Simulation summary

| crystal | symmetry | system | theory | remark | result | observed |
|---|---|---|---|---|---|---|
| Ir2Cu3Al3 | P3m1 | neutral Al vacancy (9-fold site), 32-atom cell | DFT (r2SCAN) | - | mean outward shift of the defect site's first shell of neighbours -0.023 Å; largest shift of a host atom 1.711 Å | - |
| FeCo5B2 | P21 | - | DFT (r2SCAN) | - | mean distance from Fe to its 2 nearest neighbours 2.100 Å; mean distance from Co to its 2 nearest neighbours 2.038 Å | - |
| GaAl4P2Sb3 | Imm2 | neutral missing Sb atom (next to 4 Al), periodic cell with 30 atoms | DFT (r2SCAN) | - | mean outward shift of the defect site's first shell of neighbours -0.197 Å; largest shift of a host atom 0.663 Å | - |
| Co2FeSi | P4/mmm | Mn at the Fe position, 1/8 substitution | DFT-PBEsol | - | lattice constant a 3.881 Å; lattice constant c 2.850 Å; mean distance from the doped site to its 8 nearest neighbours 2.420 Å; change in volume per atom 0.219 % | - |
| VPt3 | Pm-3m | - | DFT (r2SCAN) | - | net moment 0.36 μB/atom | saturation moment per atom 0.0253 μB (Cu3Au type, atomically ordered) |
| Sn4Zn4Te3Se5 | Cmm2 | - | rev-vdW-DF2 | doubtful | density of states within about 0.4 eV of the Fermi level 0.137 states/eV per atom | - |
| Nb2Pd | P4/nmm | - | HSE12s | - | density of states within about 0.4 eV of the Fermi level 0.675 states/eV per atom | - |
| (110)-oriented CdHg2Se2Te surface | Cmc21 | film thickness 6.6 Å | sX-LDA | - | calculated smallest direct gap 1.793 eV | - |
| (101)-oriented Ta5RhPt4 surface | P4/mmm | film thickness 5.5 Å | EV93 | - | density of states within about 0.2 eV of the Fermi level 0.779 states/eV per atom | - |
| wurtz-stannite MgCu2SiS4 | - | Hf at the Cu position, 1/8 substitution | optB86b-vdW | - | net spin moment of the cell 0.997 μB | - |
| HgZn5S4Se2 | P1 | Cd substituting for Zn (site 1 of 5), 1 in 10 | hybrid DFT (HSE06) | - | calculated widest gap near the Fermi level 1.956 eV; calculated gap between filled and empty levels 1.956 eV | - |
| LaSc2Al2 | P4/mbm | - | SevenNet-l3i5 (machine-learned potential) | without LO-TO splitting | top optical phonon 302 cm-1 | - |
| (10-10)-oriented 211 MAX phase Ta2AlC surface | - | film thickness 5.3 Å | hybrid DFT (HSE06) | doubtful | work function 4.32 eV | - |
| MgLaCu | P-62m | (10-10) surface, 19.8 Å film | DFT-PBEsol | - | calculated band gap 0.00 eV | - |
| LaPdAs | P63/mmc | Zn at the As position, 1/8 substitution | DFT-PBEsol | doubtful: the average over energy may be far from the value at the Fermi level itself, and can even change the other way | density of states within about 0.4 eV of the Fermi level 0.424 states/eV per atom | - |
| PdSi2P3 | Imm2 | As at the P position (next to 2 Pd and 2 Si), 1/15 substitution | PET-OMat-S (machine-learned potential) | - | substitution energy 0.32 eV | - |
| WMo4S10 | Cm | - | HSE12 | - | calculated band gap 1.62 eV | Mo0.8W0.2S2 (alloy): optical gap 1.82 eV (A exciton emission peak, exfoliated monolayer, photoluminescence) |
| SrLa2O4 | Cmcm | Ba substituting for La, 12.5% Ba | PBEsol+D3 | - | net spin moment of the cell 0.997 μB | - |
| CsRbCd2P2 | P-3m1 | C at the P position, 1/8 substitution | DFT-PBEsol | doubtful | net spin moment of the cell 0.291 μB; largest spin moment on one atom 0.073 μB | - |
| Pt2CuAl | P4/mmm | Na substituting for Al, 1 in 8 | r2SCAN+D3(BJ)-ATM | - | substitution energy 2.30 eV | - |
| V2Ni9Ge | P4/mmm | neutral missing Ge atom, 48-atom host supercell, chemical potentials taken from the elemental phases | DFT-PBEsol | - | defect formation energy 1.86 eV | - |
| ordered Hf0.5Zr0.5O2 | I41md | Sb at the Hf position, 1/4 substitution | DFT-PBEsol | - | net spin moment of the cell 1 μB; largest spin moment on one atom 0.187 μB | - |
| CaIr2In2 | Fmmm | - | DFT-PBEsol | - | density of states within about 0.4 eV of the Fermi level 0.489 states/eV per atom | - |
| (110)-oriented FeCoNi4 surface | Pmm2 | film thickness 4.0 Å | HISS | - | net moment 1.46 μB/atom | - |
| ordered Zr0.25Ti0.75Zn2 | P3m1 | - | SOGGA11 | - | density of states within about 0.4 eV of the Fermi level 0.769 states/eV per atom; spin polarisation near the Fermi level -6.72 %; largest spin moment on one atom 0.913 μB | - |
| PdAuSnSb | - | (11-20) film, about 8 Å thick | optPBE-vdW | - | work function 4.75 eV | - |
| WPd9Zn2 | P4/mmm | Au at the Pd position (site 3 of 4), doped with 5.56% gold | DFT (r2SCAN) | - | density of states within about 0.4 eV of the Fermi level 0.579 states/eV per atom | - |
| (0001)-oriented MnPt3 surface | P63/mmc | film thickness 6.8 Å | PBEsol+DMFT | - | largest lasting moment of a d shell in the paramagnet 4.031 μB; largest instantaneous moment of a d shell 4.124 μB | - |
| Ta3Mo5 | P4/mmm | - | TASK | - | density of states within about 0.4 eV of the Fermi level 0.520 states/eV per atom | - |
| ordered OsSi0.75Ge0.25 | R3 | - | SevenNet-0 (machine-learned potential) | - | bulk modulus 192 GPa | - |
| (11-20)-oriented LuCuO2 surface | R-3m | film thickness 6.8 Å | DFT (r2SCAN) | - | calculated band gap 2.25 eV | - |
| RbLiCrO4 | P31c | Cl at the O position (5-fold site), 1/24 substitution | RS-DDH | - | net spin moment of the cell 1 μB; largest spin moment on one atom 0.994 μB | - |